A 2D sheet of Mo2SSe3 in P2_1/m (1 layer) was studied in optB86b-vdW, where its m_e* equals 0.64 m0.

MgPb4Se3Te2 in Cm was studied in mBJ (remark: doubtful), where its m_e* equals 0.26 m0.

Within PBE, Ga5BiAl2O12 in R3 is found to have a m_e* of 0.47 m0.

Within LDA, scandium(III) fluoride in Pm-3m (remark: doubtful) is found to have a m_e* of 1.48 m0.

Within LDA, a 2D sheet of CdPSe3 in R-3 (2 layers) is found to have a m_e* of 0.13 m0.

Sb4S3Te3 in P1 was studied in PBE+D3(BJ), where its m_e* equals 0.24 m0.

BaNbSbO6 in P312 was studied in WC, where its m_e* equals 0.63 m0.

hexagonal zinc thioindate in P6_3mc was studied in PBE+D3(BJ) (remark: doubtful: the gap is so narrow that the bands may be inverted), where its m_e* equals 0.11 m0.